Computed values

PrO2 (Fm-3m)
functional: LAK
density of states N(E) averaged over approximately EF ± 0.2 eV: 1.869 states/eV per atom
average Fermi velocity: 1.735 10⁵ m/s

B2 ScAl (Pm-3m), -1.5% biaxial strain in the (001) plane, other dimensions held
functional: PW91
density of states N(E) averaged over approximately EF ± 0.2 eV: 0.387 states/eV per atom
average Fermi velocity: 4.442 10⁵ m/s

SrAg4PBi (R3m)
functional: DFT (PBEsol)
density of states N(E) averaged over approximately EF ± 0.2 eV: 0.195 states/eV per atom

cubic perovskite strontium ferrate(IV)
functional: DFT (r2SCAN)
density of states N(E) averaged over approximately EF ± 0.2 eV: 0.164 states/eV per atom
spin polarization near the Fermi level: 16.73 %
largest local magnetic moment (spin contribution): 3.350 Bohr magnetons
expt.: ordered moment 2.7 μB (cubic perovskite, for Fe, spiral order, near-stoichiometric oxygen)

Fe2Co2PtNi (P4mm)
functional: DFT (PBEsol)
remark: doubtful: the k-mesh, or the interpolation on it, may be too coarse
density of states N(E) averaged over approximately EF ± 0.2 eV: 0.766 states/eV per atom
spin polarization near the Fermi level: -55.22 %

Zr4CN3 (Pm-3m)
functional: r2SCAN+D3(BJ)-ATM+SOC
density of states N(E) averaged over approximately EF ± 0.2 eV: 0.278 states/eV per atom

TaWMo2P4 (Pmm2)
functional: RPBE
density of states N(E) averaged over approximately EF ± 0.2 eV: 0.386 states/eV per atom

VWP2Cl2 (P-6m2)
functional: DFT (PBEsol)
remark: doubtful: the k-mesh, or the interpolation on it, may be too coarse
density of states N(E) averaged over approximately EF ± 0.2 eV: 0.687 states/eV per atom